Q: What does optB88-vdW//rev-vdW-DF2 give for the reaction Rh(cod)(Cp)* + O* → Rh(cyclo[CCHCHCHCH])(cod)* + OH* on Rh(211) precovered with 7.9 O per nm² (1.78 nm² cell, cod: 1,5-cyclooctadiene) (remark: the same calculation in rev-vdW-DF2 missed its lab check on clean surfaces' barriers; the layer rearranges into a higher form than its reference, and a lower one may exist; the clean surface's cell may differ in width)?
A: The change in apparent activation energy relative to the clean surface, both measured from the gas phase is 2.55 eV.

Task: estimate the rev-vdW-DF2 result for the reaction Ru(cod)(CO)3* → Ru(cod)(CO)2* + CO* on Ru(0001) precovered with 7.5 O per nm² (1.59 nm² cell, cod: 1,5-cyclooctadiene) (remark: this method missed its lab check on clean surfaces' barriers; the barrier may be far too high, as the path may not begin at the reactant's lowest pose; the clean surface's value is doubtful).
Answer: change in apparent activation energy relative to the clean surface, both measured from the gas phase 1.53 eV

Q: What does optB88-vdW//rev-vdW-DF2 give for the reaction CH3CH(CH3)OH* → CH3CH(CH2)OH* + H* on Mo(110) precovered with 2.3 acac per nm² (1.75 nm² cell, acac: acetylacetonate) (remark: the same calculation in rev-vdW-DF2 missed its lab check on clean surfaces' barriers; the layer has a lower arrangement that the search missed; the clean surface's cell may differ in width)?
A: The change in apparent activation energy relative to the clean surface, both measured from the gas phase is 0.68 eV.